Within PBEsol+SOC, Co2NiGa (P4/mmm) is found to have a mean density of states in a window of roughly ±0.2 eV centred on EF of 1.257 states/eV per atom, a maximum local spin moment of 1.429 Bohr magnetons and a largest orbital moment magnitude on any atom of 0.082 Bohr magnetons. WSbBi (I4/mmm) (under uniaxial strain of -0.8% in the [001] direction) was studied in SG4, where its mean density of states in a window of roughly ±0.2 eV centred on EF equals 0.481 states/eV per atom. GaSb (P2/m) (in the GaBi lattice) was studied in LDA (VWN), where its mean density of states in a window of roughly ±0.2 eV centred on EF equals 0.494 states/eV per atom and its mean carrier speed at the Fermi energy equals 9.434 10⁵ m/s. Within MS-PBEl, Pd4Co5 (I4/mmm) (non-spin-polarized) is found to have a mean density of states in a window of roughly ±0.2 eV centred on EF of 2.064 states/eV per atom. Within DFT-LDA, Ta2Cr (I4/mmm) is found to have a mean density of states in a window of roughly ±0.2 eV centred on EF of 1.162 states/eV per atom and a mean carrier speed at the Fermi energy of 3.809 10⁵ m/s. Within SG4, Zr4Nb5 (P-3m1) (in the Ta4Nb5 lattice) is found to have a mean density of states in a window of roughly ±0.2 eV centred on EF of 1.711 states/eV per atom. LaCo2Zn2 (I4/mmm) (in the LaPt2Zn2 lattice) was studied in HSE06 hybrid DFT, where its mean density of states in a window of roughly ±0.2 eV centred on EF equals 0.499 states/eV per atom, its spin polarization near EF equals -7.44 %, its modulus of rigidity (Hill average) equals 21.51 GPa, its E_VRH equals 56.81 GPa, its single-crystal elastic constant C11 equals 69.96 GPa and its single-crystal elastic constant C12 equals 54.98 GPa. Within v2-sregTM, CdSn4Se5 (I4/mmm) is found to have a mean density of states in a window of roughly ±0.2 eV centred on EF of 0.038 states/eV per atom. Within DFT-LDA, V2Cr3 (I4/mmm) is found to have a mean density of states in a window of roughly ±0.2 eV centred on EF of 0.645 states/eV per atom. PdAu2In2 (P-3m1) was studied in GGA-PBEsol, where its mean density of states in a window of roughly ±0.2 eV centred on EF equals 0.368 states/eV per atom. Within v2-sregTM, TaCr2Ga (P4/mmm) is found to have a mean density of states in a window of roughly ±0.2 eV centred on EF of 0.906 states/eV per atom, a mean carrier speed at the Fermi energy of 2.659 10⁵ m/s, a spin polarization near EF of 1.21 % and a maximum local spin moment of 1.837 Bohr magnetons. CdGeS2 (P4/mmm) (in the MgGeS2 lattice) was studied in r2SCAN meta-GGA, where its mean density of states in a window of roughly ±0.2 eV centred on EF equals 0.054 states/eV per atom, its modulus of rigidity (Hill average) equals 48.44 GPa, its E_VRH equals 125.7 GPa, its single-crystal elastic constant C11 equals 165.8 GPa, its single-crystal elastic constant C12 equals 98.54 GPa and its single-crystal elastic constant C13 equals 44.71 GPa.